Task: estimate the RPBE on r²SCAN geometries result for the recoil ejection of HfF5 from the surface of reconstruction of clean monoclinic HfO2(001) in which 2 F were then put in place of O at 8.5 per nm² (kick along the outward normal to the group HfF5 as a whole with ligands that it shared with its neighbours, which has 1 Hf-O, 1 Hf-F and 5 F-Hf bonds to the surface and whose Hf lies 1.57 Å below the highest atom, 1.06 nm² cell at 0 K) (remark: not checked against measurements).
Answer: rigid separation energy of neutral HfF5 from the surface (no atoms relaxed) 10.53 eV